{"compound": "N on O's site in amorphous In-Ga-Zn oxide (In:Ga:Zn = 2:3:1)", "system": "charge +1, as N bonded to an O, with O bonded to Ga at 2.07 Å, Ga at 2.17 Å, In at 2.51 Å, and N bonded to Ga at 2.01 Å, In at 2.13 Å, In at 2.28 Å", "method": "DFT-r2SCAN", "remark": "a learned potential made the glass", "O-N bond length [Å]": 1.510, "harmonic wavenumber of the highest localised defect vibration (host immobilised) [cm-1]": 782, "Bader charge q_Bader of that O [e]": -0.86, "Bader charge q_Bader of that N [e]": -0.88}
{"compound": "nitrogen incorporated in place of oxygen in a low-density amorphous InGaZnO4 network (mass density 5.24 g/cm³)", "system": "charge +1, as N bonded to an O, with O bonded to Ga at 1.92 Å, In at 2.32 Å, and N bonded to Ga at 1.87 Å, Zn at 2.04 Å, Zn at 2.23 Å", "method": "DFT-r2SCAN", "remark": "a learned potential made the glass", "O-N bond length [Å]": 1.484, "harmonic wavenumber of the highest localised defect vibration (host immobilised) [cm-1]": 820, "Bader charge q_Bader of that O [e]": -0.88, "Bader charge q_Bader of that N [e]": -0.83}
{"compound": "nitrogen-on-oxygen substitutional defect in amorphous indium-gallium-zinc oxide (In:Ga:Zn molar ratio of 2:1:2)", "system": "charge +1, as N bonded to an O, with O bonded to Zn at 1.93 Å, and N bonded to Zn at 2.03 Å, In at 2.14 Å, In at 2.23 Å", "method": "DFT-r2SCAN", "remark": "a learned potential made the glass; in a larger cell the conduction band may take its electrons", "O-N bond length [Å]": 1.478, "harmonic wavenumber of the highest localised defect vibration (host immobilised) [cm-1]": 798, "Bader charge q_Bader of that O [e]": -0.82, "Bader charge q_Bader of that N [e]": -0.83}